DFT results

According to r²SCAN on r²SCAN+rVV10 geometries, a freestanding (101)-oriented tetragonal HfO2 (P42/nmc) thin film with a thickness of 6 cation layers (indexed on a 3.6 × 3.6 × 5.2 Å cell, bare, doped with 2 In for Hf and 1 O vacancy per 45 Å² cell, dopants in the second cation layer) (remark: not checked against measurements; the doped film is only metastable) has a solution energy (taking up bixbyite In2O3 and giving off monoclinic HfO2) of 0.091 eV per In and a vacuum-level offset of the doped film minus that of the undoped film (dopant-side face relative to the opposite face) of -0.92 eV.